Computed values

At the rev-vdW-DF2//r2SCAN+rVV10 level, PH3/fluorinated MgO(111), 13.1 nm⁻² bridging F (coverage 1.09 per nm², intact) (remark: not checked against measurements) shows an adsorption energy (negative if bound) of -0.13 eV.

According to rev-vdW-DF2, RuCl2(CO)3 adsorbed on C2H5-precovered Ru(0001) with 3.9 C2H5 per nm² (1.02 nm² cell) (remark: this method missed its lab check on clean surfaces) has an adsorption energy E_ads (negative = bound) of -4.27 eV.

At the ωB97M-V//r2SCAN+rVV10 level, aniline adsorbed on fluorinated wurtzite ZnO(0001), with 5.6 bridging F per nm² (coverage 0.92 per nm², intact) (remark: not checked against measurements; the slab has an unscreened polarization field; a bond of the surface opens) shows an adsorption energy (negative if bound) of -2.07 eV.

According to rev-vdW-DF2//r2SCAN+rVV10, ZnEt2 adsorbed on GaN(10-10), with one F on each top Ga and one H on each top N (coverage 1.01 per nm², intact) (remark: not checked against measurements) has an adsorption energy (negative if bound) of -0.64 eV.

At the rev-vdW-DF2//r2SCAN+rVV10 level, F2 on aminated m-HfO2(001) (3.8 bridging NH2 and 3.8 bridging OH per nm²) (coverage 0.95 per nm², intact) (remark: not checked against measurements; the surface is metastable, as it has a lower form; at best metastable, as a reacted form is lower in r2SCAN+rVV10) shows an adsorption energy (negative if bound) of -0.48 eV.

At the r2SCAN+rVV10//rev-vdW-DF2 level, CH3CHCHC(CH3)O adsorbed on Al/Cu-terminated θ-CuAl2(101) (remark: the same calculation in rev-vdW-DF2 missed its lab check) shows an adsorption energy E_ads (negative = bound) of -2.16 eV and a formation energy w.r.t. CH4(g) + H2O(g) + H2(g) of 3.92 eV.

At the r2SCAN+rVV10//rev-vdW-DF2 level, N2H4 adsorbed on the (111) surface of Ir precovered with 2.5 Me-amd per nm² (1.61 nm² cell, Me-amd: N,N'-dimethylacetamidinate) (remark: the same calculation in rev-vdW-DF2 missed its lab check on clean surfaces) shows an adsorption energy E_ads (negative = bound) of -1.46 eV.

At the RPBE//rev-vdW-DF2 level, AlH(N(CH3)2)2 adsorbed on Al-terminated D023-ZrAl3(110) (remark: the same calculation in rev-vdW-DF2 missed its lab check) shows an adsorption energy E_ads (negative = bound) of -1.76 eV and a ΔEf [Al(s), CH4(g), NH3(g), H2(g) reference] of 2.80 eV.

According to r2SCAN+rVV10, AsH3 adsorbed on bare hexagonal La2O3(0001) (coverage 0.83 per nm², intact) (remark: not checked against measurements) has an adsorption energy (negative if bound) of -0.36 eV.

At the ωB97M-V//r2SCAN+rVV10 level, SiMe4 adsorbed on fluorinated bixbyite In2O3(111), with 3.4 bridging F per nm² (coverage 0.56 per nm², intact) (remark: not checked against measurements) shows an adsorption energy (negative if bound) of -0.71 eV.

According to optB88-vdW//rev-vdW-DF2, Al(CH3)2Cl on RuAl(100) with Al termination and an F precoverage of 13.0 per nm² (1.07 nm² cell) (remark: the same calculation in rev-vdW-DF2 missed its lab check on clean surfaces; the surface itself rearranges; the layer rearranges into a higher form than its reference, and a lower one may exist; an adsorbed state may be short-lived) has an adsorption energy E_ads (negative = bound) of -1.67 eV.

At the r2SCAN+rVV10//rev-vdW-DF2 level, F-precovered Mo(321) (10.8 F per nm²) with adsorbed NH3 (1.11 nm² cell) (remark: the same calculation in rev-vdW-DF2 missed its lab check on clean surfaces) shows an adsorption energy E_ads (negative = bound) of -0.87 eV and an adsorption energy difference from the bare surface (positive if weaker) of 0.42 eV.

At the optB88-vdW//rev-vdW-DF2 level, CoCp(CO)2 adsorbed on Si-terminated CoSi2(111) precovered with 3.4 (Cp) per nm² (1.49 nm² cell) (remark: the same calculation in rev-vdW-DF2 missed its lab check on clean surfaces; the search may have missed a lower arrangement of the layer) shows an adsorption energy E_ads (negative = bound) of -0.84 eV.

At the RPBE-D3//r2SCAN+rVV10 level, SiMe3Cl adsorbed on bare tetragonal SrTiO3(001), SrO-ended (coverage 0.83 per nm², intact) (remark: not checked against measurements; the real surface's reconstruction is left out; at best metastable, as a reacted form is lower in r2SCAN+rVV10) shows an adsorption energy (negative if bound) of -0.72 eV.

According to optB88-vdW//rev-vdW-DF2, SiHCl3 on NiSi2(111) with Si termination and an Cl precoverage of 8.7 per nm² (1.15 nm² cell) (remark: the same calculation in rev-vdW-DF2 missed its lab check on clean surfaces; the surface itself rearranges) has an adsorption energy E_ads (negative = bound) of -0.47 eV and an adsorption energy difference from the bare surface (positive if weaker) of 0.03 eV.

According to RPBE//rev-vdW-DF2, CH3 on Rh(211) in the presence of preadsorbed acac (1.7 ligands/nm²) (1.78 nm² cell, acac: acetylacetonate) (remark: the same calculation in rev-vdW-DF2 missed its lab check on clean surfaces) has an adsorption energy E_ads (negative = bound) of -1.83 eV.

According to ωB97M-V//r2SCAN+rVV10, B2H6 on the fully Si–Cl terminated Si(111) surface (coverage 0.87 per nm², intact) (remark: not checked against measurements) has an adsorption energy (negative if bound) of -0.21 eV.

At the ωB97M-V//r2SCAN+rVV10 level, ZnEt2 adsorbed on hydroxylated monoclinic ZrO2(-111), with 2.3 terminal OH, 2.3 bridging OH and 2.3 H2O per nm² (coverage 0.75 per nm², intact) (remark: not checked against measurements) shows an adsorption energy (negative if bound) of -1.07 eV.

At the optB88-vdW//rev-vdW-DF2 level, SiH4_ad on the mixed Co–Si termination of CoSi(100) already covered by Si adatoms at an areal density of 13.7 nm⁻² (1.17 nm² cell) (remark: the same calculation in rev-vdW-DF2 missed its lab check on clean surfaces) shows an adsorption energy E_ads (negative = bound) of -0.33 eV.

At the ωB97M-V//r2SCAN+rVV10 level, CoCp(CO)2 adsorbed on Ge(100)-(2×1), with one OH and one H on each dimer, and every OH on the same side of the row (coverage 0.78 per nm², intact) (remark: not checked against measurements; at best metastable, as a reacted form is lower in r2SCAN+rVV10) shows an adsorption energy (negative if bound) of -0.61 eV.

At the r2SCAN+rVV10//rev-vdW-DF2 level, the SiH3F/HfSi(210) adsorption system (Si-terminated surface, crystal axes chosen so that b < c < a) (remark: the same calculation in rev-vdW-DF2 missed its lab check) shows an adsorption energy E_ads (negative = bound) of -1.54 eV and a formation energy w.r.t. HF(g) + SiH4(g) + H2(g) of -2.70 eV.

At the r2SCAN+rVV10 level, SiMe3(NMe2) adsorbed on TiN(111), with a full layer of F in the places of the next N (coverage 1.08 per nm², intact) (remark: not checked against measurements; an idealized termination) shows an adsorption energy (negative if bound) of -0.52 eV.

At the r2SCAN+rVV10//rev-vdW-DF2 level, the AlH(CH3)2 adsorbate on the CoAl(110) slab with mixed Al–Co termination and a pre-existing Al adlayer of 14.3 atoms/nm² (0.91 nm² cell) (remark: the same calculation in rev-vdW-DF2 missed its lab check on clean surfaces; it may split as it lands; the slab's lower magnetic state isn't used) shows an adsorption energy E_ads (negative = bound) of -1.93 eV.

At the HSE06-D3//r2SCAN+rVV10 level, SiMe4 adsorbed on bare InP(110) (coverage 0.68 per nm², intact) (remark: the same calculation in r2SCAN+rVV10 missed its lab check) shows an adsorption energy (negative if bound) of -0.68 eV.